According to r²SCAN+rVV10 with HSE06 band edges, the Sc (0001)/Sc₂O₃ (110) (bixbyite type) interface has an n-type barrier height of 1.01 eV.
According to r²SCAN+rVV10 with HSE06 band edges, Fm-3m Ir(100) on Fd-3m La2Sn2O7(100) (remark: this method failed a lab check: a barrier's change between two metals on one substrate) has an n-type barrier height of 0.653 eV and a p-type barrier height of 3.79 eV.
According to r²SCAN+rVV10 with HSE06 band edges, the Pb (111)–1L α-In₂Se₃ (tetrahedral In down) interface (remark: this method failed a lab check: a barrier's change between two contacts, against spectra) has an n-type barrier height of 0.0912 eV and a p-type barrier height of 1.45 eV.
According to r²SCAN+rVV10 with HSE06 band edges, a V₂AlC (0001) (P6₃/mmc) contact on Mg₂GeO₄ (111) (Fd3̄m) (remark: this method failed a lab check: a barrier's change between two metals on one substrate) has an n-type barrier height of 1.54 eV and a p-type barrier height of 3.71 eV.
At the r²SCAN+rVV10 with HSE06 band edges level, a Ti₄O₅ (001) (I4/m) contact on BaSnO₃ (100) (Pm3̄m) (remark: this method failed a lab check: a barrier's change between two metals on one substrate) shows an n-type barrier height of -1.09 eV and a p-type barrier height of 3.67 eV.
At the r²SCAN+rVV10 with HSE06 band edges level, Pm-3m MgAg(110) on P42/nmc ZrO2(001), fit 2 (remark: this method failed a lab check: a barrier's change between two metals on one substrate) shows an n-type barrier height of 0.638 eV and a p-type barrier height of 5.05 eV.
According to r²SCAN+rVV10 with HSE06 band edges, a Zr₅Al₃C (101̄0) (P6₃/mcm) contact on GaP (100) (F4̄3m) (remark: this method failed a lab check: a barrier's change between two metals on one substrate) has an n-type barrier height of 0.998 eV and a p-type barrier height of 1.21 eV.
At the r²SCAN+rVV10 with HSE06 band edges level, an Ir (110) (Fm3̄m) contact on CdTe (110) (F4̄3m) (remark: this method failed a lab check: a barrier's change between two metals on one substrate) shows an n-type barrier height of 0.0598 eV and a p-type barrier height of 1.23 eV.
At the r²SCAN+rVV10 with HSE06 band edges level, a NbAs₂ (101̄) (C2/m) contact on Ca₃VN₃ (001) (Cmcm), coincidence cell 2 (remark: this method failed a lab check: a barrier's change between two metals on one substrate) shows an n-type barrier height of 0.759 eV and a p-type barrier height of 1.15 eV.
According to r²SCAN+rVV10 with HSE06 band edges, a TiSi₂ (001) (Cmcm) contact on ThCl₄ (101) (I4₁/amd) (remark: this method failed a lab check: a barrier's change between two metals on one substrate) has an n-type barrier height of 1.05 eV and a p-type barrier height of 4.02 eV.
At the r²SCAN+rVV10 with HSE06 band edges level, a Pt (100) (Fm3̄m) contact on TiP₂S₆ (100) (Fdd2), coincidence cell 2 (remark: this method failed a lab check: a barrier's change between two metals on one substrate) shows an n-type barrier height of 0.627 eV and a p-type barrier height of 1.70 eV.
At the r²SCAN+rVV10 with HSE06 band edges level, the Co (0001)–1L SnO interface (remark: this method failed a lab check: a barrier's change between two contacts, against spectra) shows an n-type barrier height of 1.56 eV and a p-type barrier height of 2.43 eV.
In the lab, Pt on TiO2 shows a Schottky barrier for electrons of 1.5 eV (single crystal, (110) face, in UHV, ideality factor 1, I-V). According to r²SCAN+rVV10 with HSE06 band edges, a Pt (111) (Fm3̄m) contact on TiO₂ (100) (P4₂/mnm) (remark: this method failed a lab check: a barrier's change between two metals on one substrate) has an n-type barrier height of 0.730 eV and a p-type barrier height of 2.64 eV.
At the r²SCAN with HSE06 band edges level, In in contact with CdZnTe₂ (001) (remark: this method failed a lab check: a barrier's change between two contacts on one III–V crystal; this method failed a lab check: a barrier's change between two nitrides or other such compounds on Si or Ge) shows an n-type barrier height of 0.528 eV and a p-type barrier height of 0.949 eV.
According to r²SCAN+rVV10 with HSE06 band edges, monolayer WS2 on Ti2CCl2 (remark: this method failed a lab check: a barrier's change between two contacts, against spectra) has an n-type barrier height of 0.926 eV and a p-type barrier height of 1.14 eV.
At the r²SCAN+rVV10 with HSE06 band edges level, Fd-3m SrPd2(100) on P63/mmc YCuO2(10-10) (remark: this method failed a lab check: a barrier's change between two metals on one substrate) shows an n-type barrier height of 1.94 eV and a p-type barrier height of 1.99 eV.
At the r²SCAN+rVV10 with HSE06 band edges level, P6/mmm SrPd5(10-10) on I41/a BaMoO4(101), fit 2 (remark: this method failed a lab check: a barrier's change between two metals on one substrate) shows an n-type barrier height of 0.454 eV and a p-type barrier height of 5.07 eV.
According to r²SCAN+rVV10 with HSE06 band edges, a Ta₂B (101) (I4/mcm) contact on GaN (110) (F4̄3m) (remark: this method failed a lab check: a barrier's change between two metals on one substrate) has an n-type barrier height of 0.515 eV and a p-type barrier height of 2.49 eV.
At the r²SCAN+rVV10 with HSE06 band edges level, Im-3m Ta(100) on R-3c ZnCO3(10-14) (remark: this method failed a lab check: a barrier's change between two metals on one substrate) shows an n-type barrier height of 2.26 eV and a p-type barrier height of 3.58 eV.
According to r²SCAN with HSE06 band edges, K in contact with AlGaSb₂ (001) (remark: this method failed a lab check: a barrier's change between two contacts on one III–V crystal; this method failed a lab check: a barrier's change between two nitrides or other such compounds on Si or Ge) has an n-type barrier height of 0.154 eV and a p-type barrier height of 0.694 eV.
At the r²SCAN+rVV10 with HSE06 band edges level, a LaS (100) (Fm3̄m) contact on La₃TaO₇ (001) (Cmcm) (remark: this method failed a lab check: a barrier's change between two metals on one substrate) shows an n-type barrier height of 0.623 eV and a p-type barrier height of 4.30 eV.
According to r²SCAN+rVV10 with HSE06 band edges, P63/mmc Hf(0001) on Cmc21 SrBi2Ta2O9(110) (remark: this method failed a lab check: a barrier's change between two metals on one substrate) has an n-type barrier height of 0.0845 eV and a p-type barrier height of 3.65 eV.
According to r²SCAN+rVV10 with HSE06 band edges, a PdSb₂ (100) (Pa3̄) contact on CrN (100) (Fm3̄m) (remark: this method failed a lab check: a barrier's change between two metals on one substrate) has an n-type barrier height of 0.711 eV and a p-type barrier height of 0.908 eV.
At the r²SCAN with HSE06 band edges level, Mo₃Si in contact with CdSe (0001) (remark: this method failed a lab check: a barrier's change between two contacts on one III–V crystal; this method failed a lab check: a barrier's change between two nitrides or other such compounds on Si or Ge) shows an n-type barrier height of -0.313 eV and a p-type barrier height of 1.73 eV.